Calculated properties

transition-state theory on r²SCAN+rVV10 run on α-cristobalite SiO2(101) with 4.9 Q3 silanols (single Si-OH) per nm², reaction O-H* + Y(MeCp)3 → O-Y(MeCp)2* + MeCpH (first ligand exchange), 1.63 nm² cell (remark: this method missed its lab check on barriers) finished: log10 of the rate constant of crossing the barrier in s⁻¹ (from the adsorbed state, 100 °C) = 6.8, log10 of the rate constant of crossing the barrier in s⁻¹ (from the adsorbed state, 200 °C) = 8.0, log10 of the rate constant of crossing the barrier in s⁻¹ (from the adsorbed state, 300 °C) = 8.8, log10 of the rate constant of crossing the barrier in s⁻¹ (from the adsorbed state, 400 °C) = 9.4
transition-state theory on rev-vdW-DF2//r²SCAN+rVV10 run on hydrogen-covered Si(001)-(2×1) surface, apart from the reaction site, with one germanium atom directly underneath that site, reaction Si2H6(g) → SiH3* + SiH3* (dissociative adsorption) at the two atoms of one dimer (bare Si and bare Si), 2.36 nm² cell (remark: r2SCAN+rVV10 missed its lab check on barriers) finished: log10 of the rate constant of crossing the barrier in s⁻¹ (from the adsorbed state, 800 °C) = 10.2, log10 of the rate constant of crossing the barrier in s⁻¹ (from the adsorbed state, 1000 °C) = 10.6
transition-state theory on HSE06-D3(BJ)//r²SCAN+rVV10 run on clean (11-20) face of AlN, reaction Ge (adatom) + Al (top layer) → Ge (top layer) + Al (adatom) (an adatom's exchange into the top layer), 1.07 nm² cell (remark: not checked against measurements; a higher saddle may lie on the way) finished: log10 of the rate constant of crossing the barrier in s⁻¹ (1100 °C) = 3.4, log10 of the rate constant of crossing the barrier in s⁻¹ (1350 °C) = 4.9, log10 of the rate constant of crossing the barrier in s⁻¹ (1600 °C) = 6.0
transition-state theory on r²SCAN+rVV10 run on amorphous HfO2 with 6.7 OH per nm², reaction O-H* + AlEt3 → O-AlEt2* + C2H6 (first ligand exchange), 1.19 nm² cell (remark: this method missed its lab check on barriers; one patch of a glass that a learned potential made) finished: log10 of the rate constant of crossing the barrier in s⁻¹ (from the adsorbed state, 100 °C) = 7.2, log10 of the rate constant of crossing the barrier in s⁻¹ (from the adsorbed state, 200 °C) = 8.2, log10 of the rate constant of crossing the barrier in s⁻¹ (from the adsorbed state, 300 °C) = 8.9, log10 of the rate constant of crossing the barrier in s⁻¹ (from the adsorbed state, 400 °C) = 9.3